Calculated properties

Ni3Si [Pm-3m], Cl trapped at a vacancy of Ni
functional: DFT-r2SCAN
remark: not checked against measurements; the small cell strains the interstitial, raising its energy
log10 of the vacancies per host atom needed to trap half of the Cl (100 °C): -55.8
log10 of the vacancies per host atom needed to trap half of the Cl (400 °C): -30.6
log10 of the vacancies per host atom needed to trap half of the Cl (800 °C): -19.0